Calculated properties

According to VASP (PBE-TS), LAU-framework SiO2 at a temperature of 220 K and a pressure of 6 bar (krypton as the only adsorbate) has a barrier to diffusion through the crystal of 8.51 RT and a log10 of the Henry coefficient in mmol g⁻¹ bar⁻¹ of 2.89.